With DFT-PBEsol, we obtain for Sc₂NiAg in P4/mmm a Debye characteristic temperature from elastic data of 317.4 K.
Calculations on InPO₄ in I4̄ (in the unit cell of GaPO₄) with DFT-HSE06 yield a calculated minimum direct band gap of 5.960 eV.
Calculations on PtZnSi in P4/nmm with DFT-PBEsol (remark: without LO-TO splitting) yield a highest optical phonon frequency at Γ of 341 cm^-1.
Calculations on TiAgAl2 in Fm-3m with PET-OMat-S (machine-learned potential) (remark: without LO-TO splitting) yield a highest optical phonon frequency at Γ of 284 cm^-1.
Calculations on LaCd₃Al₂ in P6/mmm with DFT (LDA) yield an enthalpy of formation of -0.20 eV atom⁻¹.
Calculations on BeAg₂TiSe₄ in I4̄ with SevenNet-0 (machine-learned potential) yield a lowest zone-center optical phonon frequency (negative if imaginary) of 20.89 cm^-1.
With optB88-vdW, we obtain for SnGe₃O₈ in Immm an energy relative to the composition-weighted average of GeO₂ and SnO₂ in their P42/mnm forms of 37.83 meV per atom.
Calculations on Cs₄TlI₄Cl in I4 with vdW-DF3-opt2 yield a calculated energy gap of 3.59 eV.